Within r²SCAN+rVV10, the reaction O-TaCl4* + SiH4 → O-TaHCl3* + SiH3Cl (ligand swap with a co-reactant; following O-H* + TaCl5 → O-TaCl4* + HCl; the grafted Ta is bonded to one O and one OH of the surface) on alpha-cristobalite SiO2 (101) surface, single silanol coverage 4.9 /nm² (1.63 nm² cell) is found to have a length of the newly formed Ta-H bond in the product of 1.73 Å.